Pb4ZnS4Se (R3m) was studied in SevenNet-l3i5 (machine-learned potential), where its lowest zone-centre optic mode frequency (negative when imaginary) equals -37.51 cm-1.
cubic ordered W3Ge0.5Si0.5 (Pm-3) was studied in SevenNet-0 (machine-learned potential), where its aggregate compressional wave velocity VP equals 4.911 km/s, its isotropic aggregate VS equals 2.239 km/s and its elastic Debye temperature θD equals 301.7 K.